Calculated properties

| Formula | Method | Computed band gap [eV] |
|---|---|---|
| henmilite (Ca₂Cu[B(OH)₄]₂(OH)₄) | hybrid DFT (HSE06) | 4.39 |